Formula  Space group  Case  Theory  Surface energy [J/m2]
B2 TiCo (110)  Pm-3m  -  r²SCAN  2.3
V4Fe8Ga3Si (111)  Pm-3m  -  r²SCAN  2.5
SbBr2Cl9  P-1  (001) surface  r2SCAN+rVV10  0.1
Ti4Co2Pd3Sn4 (103)  P4_2/nmc  -  r²SCAN  1.6